crystal; case; method; remark; isotropic ⁷⁷Se hyperfine coupling constant [MHz]; ⁷⁷Se anisotropic HFCC A_dip (A∥ = A_iso + 2A_dip) [MHz]
zinc-blende gallium monoarsenide; interstitial H atom paired with As-site Se (H_{i}–Se_{As}), charge +1, spin 1/2, about C3v symmetry, nucleus: Se with 1 H at 1.76 Å and 3 Ga at 2.52 to 2.53 Å, part of the defect and with the most spin; r²SCAN on HSE06 geometries; "this charge is never the stable one; the isotropic part lacks core polarization; in a test radical the isotropic part was over 25% off the all-electron value"; 338; 195